{"formula": "amorphous indium gallium zinc oxide with an atomic ratio of In:Ga:Zn = 4:1:1", "case": "O atom (neighbours In at 2.08 Å (which has 5 O), In at 2.10 Å (5 O), In at 2.13 Å (6 O); 2.52 Å from the defect) at an O vacancy holding one H (charge +1; as H on metal; the missing O was bonded to 3 In and 1 Zn; nearest metals In at 2.0 Å, In at 2.2 Å, Zn at 2.3 Å, In at 2.4 Å and Zn at 3.2 Å)", "xc": "r²SCAN", "remark": "not checked against measurements; a learned potential made the glass; without the cell's charged background, about 0.2 eV higher per unit of positive charge; with the core hole its sign may differ", "initial-state ΔBE(O 1s) vs. the O mean in the defect-free film [eV]": 0.46, "initial-state chemical shift of the O 1s XPS binding energy from the same atom's defect-free value [eV]": 0.35}